{"formula": "HfTa3Se7O", "sg": "#25", "xc": "GGA-PBEsol", "remark": "doubtful: the cell and its end members may not have kept one structure", "mixing enthalpy with respect to Pmmm HfTa3O8 and Pmmm HfTa3Se8 [meV atom⁻¹]": 66.39}